Simulation summary

| Compound | Symmetry | Case | Functional | Remark | Surface energy [J/m2] |
|---|---|---|---|---|---|
| MgNi6Ge6(10-11) | P6/mmm | t_film = 7.6 Å | HSE | doubtful: it includes the strain energy of another functional's geometry | 1.24 |
| Ti5NbZn6 | Immm | (001) surface, 17.8 Å film | GGA-PBEsol | - | 1.87 |
| UWC2 | Pnma | (100) surface, 11.2 Å film | r²SCAN | - | 3.54 |
| Ag2ZnIn2S5(0 1 0) | Cm | t_film = 6.0 Å | PET-OMAD-S (machine-learned potential) | - | 0.51 |
| Hf4Zr2CN5(0 1 0) | C2/m | t_film = 9.6 Å | GGA-PBEsol | - | 3.02 |
| UPdIn(10-10) | P-62m | t_film = 6.2 Å | GGA-PBEsol | - | 1.59 |
| Y2PdAg(1 1 0) | P4/mmm | t_film = 14.9 Å | r²SCAN+rVV10 | - | 1.22 |
| Mg2TaN3(1 0 0) | Cmc21 | t_film = 15.2 Å | SevenNet-l3i5 (machine-learned potential) | - | 1.13 |
| VWTaC3 | P3m1 | (11-20) surface, 9.2 Å film | HSE | doubtful: it includes the strain energy of another functional's geometry | 2.76 |
| BaTeO4 | P21/c | (001) surface, 13.5 Å film | SevenNet-l3i5+D3(BJ) (machine-learned potential) | - | 0.58 |
| Cu2CdGeSSe3(0 1 0) | Cm | t_film = 4.0 Å | HSE | - | 0.37 |
| Mn4RhCo3 | I4/mmm | (100) surface, 4.0 Å film | r²SCAN+rVV10 | - | 2.44 |
| Zr2Te | C2/m | (100) surface, 7.6 Å film | HSE | doubtful: it includes the strain energy of another functional's geometry | 0.88 |
| CaZn2GaAl(1 0 0) | Imm2 | t_film = 10.2 Å | vdW-DF-cx | doubtful: it includes the strain energy of another functional's geometry | 1.37 |
| SrIn2Bi(1 0 0) | Pmmn | t_film = 9.7 Å | PET-OMAD-S (machine-learned potential) | - | 0.41 |
| LaBiTe(1 0 0) | Pnma | t_film = 16.0 Å | PET-OMAD-S (machine-learned potential) | - | 0.82 |
| Ba2N2At(0 1 0) | C2/c | t_film = 8.8 Å | HSE | doubtful: it includes the strain energy of another functional's geometry | 0.29 |
| YbB12(0 0 1) | Fm-3m | t_film = 7.5 Å | GGA-PBEsol | - | 3.89 |
| NiAgCu2(11-20) | R3m | t_film = 5.2 Å | MACE-MPA-0 (machine-learned potential) | - | 1.22 |
| NiSiSe | Pca21 | (010) surface, 11.4 Å film | PET-OMat-S (machine-learned potential) | - | 0.55 |
| Ca3IrAl3Si2(10-10) | P-62m | t_film = 17.8 Å | rev-vdW-DF2 | doubtful: it includes the strain energy of another functional's geometry | 1.19 |
| PtPd6Ag2(1 0 0) | C2/m | t_film = 4.1 Å | TM | doubtful: it includes the strain energy of another functional's geometry | 1.98 |
| NaBa2RuO6 | Fm-3m | (110) surface, 5.8 Å film | HSE | doubtful: it includes the strain energy of another functional's geometry | 0.40 |
| Rh4Zn3Sb(1 0 0) | I4/mmm | t_film = 10.8 Å | r²SCAN | - | 1.55 |